PBEsol gives rhombohedral KNaTaNbO6 in R3m, No. 160 (remark: doubtful) an electron effective mass m* of 0.52 m_0.
r2SCAN gives cubic La2Zr2O7 in Fd-3m, No. 227 an electron effective mass m* of 1.09 m_0.
optB88-vdW gives rhombohedral MgCdIn3AlO8 in R3m, No. 160 an electron effective mass m* of 0.23 m_0.
r2SCAN gives triclinic AlInGaSb3 in P1, No. 1 an electron effective mass m* of 0.07 m_0.
PBEsol predicts that monoclinic YNbO4 in P2_1, No. 4 has an electron effective mass m* of 1.48 m_0.
PBE gives trigonal In3Al3P3SbAs2 in P31m, No. 157 an electron effective mass m* of 0.08 m_0.
PBEsol gives monoclinic YScInN3 in C2/m, No. 12 an electron effective mass m* of 0.39 m_0.
PBE+D3(BJ) predicts that a 2D form of hexagonal ordered In0.5Ga0.5Se in P6_3mc, No. 186 (N = 3 layers) has an electron effective mass m* of 0.14 m_0.